Computed values

formula & space group & case & functional & remark & result & observed \\
\hline
Rb$_2$LaNb$_2$O$_7$Cl & No. 123 & nitrogen replacing oxygen (NO) (6-fold site), 14.3% N-doped & DFT (PBEsol) & doubtful: differences from other cells or methods may come from unequal k-meshes, smearings or other settings & highest spin magnetic moment among all atomic sites 0.737 Bohr magnetons & - \\
NaMg7C12 & P-1 & far pair & HSE06 hybrid DFT & doubtful: the run may have ended in a false, metastable or unconverged electronic or spin state & computed energy gap between occupied and unoccupied states 0.000 eV & - \\
Cs3K2CuSb2 & C2/m & - & HSE06 hybrid DFT & - & lattice parameter a 10.86 angstrom; b-axis lattice constant 6.274 angstrom; unit-cell parameter c 10.27 angstrom; mass density 3.978 g/cm3; mean nearest-neighbour (NN) spacing 3.272 angstrom; mean interatomic distance between copper and its 2 nearest neighbouring atoms 2.525 angstrom & - \\
ThCr2Si2-type BaRh$_2$As$_2$(101) surface & No. 139 & film thickness 11.5 Å & r2SCAN meta-GGA & - & electron work function 4.0 eV & - \\
Hf2ZrTi3In2 & Fmmm & - & DFT (PBEsol) & - & V/N 19 Å3/atom & - \\
AuCuSn$_2$ & No. 156 & cadmium replacing tin (CdSn) (site 1 of 8), 1/24 substitution & HSE06 hybrid DFT & doubtful & ΔE$_{sub}$ 0.0 eV & - \\
AuAsO$_4$(100) surface & No. 82 & film thickness 15.1 Å & HSEsol+SOC & - & computed min. direct gap 3.356 eV & - \\
LaBS3 & P21/m & (100) surface, 10.0 Å film & LAK & - & ionization energy 6.0 eV & - \\
zirconium(IV) oxide(010) surface & No. 12 & film thickness 10.4 Å & DFT-LDA & - & electron affinity (EA) 2.8 eV & ZrO2 (phase not stated): electron affinity 2.4 eV \\
ordered Mg$_{0.25}$Zn$_{0.75}$Te & - & (11$\bar{2}$0)-oriented film, t ≈ 11 Å, outermost Te atoms replaced with Se & DFT (PBEsol) & - & ionization energy 5.4 eV & - \\
1T-titanium(IV) selenide & - & silicon replacing selenium (SiSe), 1/18 substitution & rev-vdW-DF2 & - & ΔE$_{sub}$ 2.9 eV & - \\
Ni$_2$CuBi$_4$ & No. 11 & - & optPBE-vdW & - & density of states within about 0.4 eV of the Fermi energy 0.404 states/eV per atom & - \\
ScTaGa & No. 129 & - & HSEsol & - & density of states within about 0.4 eV of the Fermi energy 0.367 states/eV per atom & - \\
Ge$_2$AlTaO$_6$ & No. 146 & - & rev-vdW-DF2 & - & hole eff. mass (directional harmonic avg.) 0.632 m_0 & - \\
ScPd$_5$Ag$_2$ & No. 139 & - & r2SCAN meta-GGA & - & ΔH$_f$ -0.5 eV atom⁻¹ & - \\
Hf$_2$AlN MAX phase & No. 194 & - & HSE06 hybrid DFT & doubtful: it includes the strain energy of another functional's geometry & ΔH$_f$ -1.1 eV atom⁻¹ & - \\
C40 tantalum disilicide & - & - & r2SCAN meta-GGA & - & density of states within about 0.4 eV of the Fermi energy 0.277 states/eV per atom & - \\
MgHg$_4$SeTe$_4$(100) surface & No. 44 & film thickness 9.1 Å & r2SCAN meta-GGA & - & ionization energy 5.2 eV & - \\
Ti$_4$C$_3$N & No. 221 & sulfur replacing nitrogen (SN), 1/4 substitution & r2SCAN meta-GGA & - & lattice parameter a 4.355 angstrom; average of the 6 shortest interatomic distances from the doping site 2.327 angstrom; change in average atomic volume 3.419 % & - \\
Al$_2$BP$_3$(100) surface & No. 44 & film thickness 3.6 Å & r2SCAN meta-GGA & - & computed bandgap 2.2 eV & - \\
V$_2$NiSi$_2$ & No. 12 & - & HSE03 & - & computed bandgap 0.0 eV & - \\
1T-vanadium(IV) selenide & - & - & HSE06+D3(BJ) & - & highest spin magnetic moment among all atomic sites 1.345 Bohr magnetons & - \\
RuIr$_2$Si$_2$ & No. 164 & - & WC & doubtful: it includes the strain energy of another functional's geometry & ΔH$_f$ -0.6 eV atom⁻¹ & - \\
V3Mo3B4 & C2 & Ti substituting for V (6-fold site), 1 in 9 & HSE06 hybrid DFT & doubtful: it includes the strain energy of another functional's geometry & ΔE$_{sub}$ -0.3 eV & - \\